Compound  Case  Method  Remark  Solute segregation energy with respect to the most stable solute site in bulk Mo (negative for attraction) [eV]
O_i at an asymmetric Σ27 GB in bcc Mo ((1 $\bar{4}$ 1)/($\bar{1}$1 $\bar{4}$ 5), 35.4°)  MLFF-screened site, rank 1 out of 87 counting from the most stable, areal solute concentration 0.79 atoms/nm²  DFT (PBEsol)  not checked against measurements; the solute changed the boundary's structure  -2.74